Compound, System, Functional, Remark, Soft phonon frequency for polarization along a [1/cm], Soft-mode wavenumber along b [1/cm], Frequency of the c-polarised soft phonon [1/cm], Soft-mode share of the a-axis lattice permittivity, Relative contribution of the soft mode to the lattice dielectric constant along b, Soft-mode fraction of the ionic dielectric constant along c
anatase TiO2 with 1 Al for Ti and 1 P for Ti in 8 formula units, "lowest arrangement found, stress-free, space group P1, the ideal anatase cell's axes a ≤ b", r2SCAN+rVV10, "this method missed its lab check; the cell is polar, so this may be a frozen ferroelectric's response", 134, 106, 256, 0.10, 0.14, 0.19
BaTiO3 perovskite, "(110) film clamped to the lattice of SrRuO3, space group Amm2, pseudocubic axes a ≤ b", DFT-LDA, "the same calculation in r2SCAN+rVV10 missed its lab check; the cell is polar, so this may be a frozen ferroelectric's response; r2SCAN+rVV10 missed a lab check of how strain shifts anatase's soft mode", 173, 173, 156, 0.12, 0.12, 0.97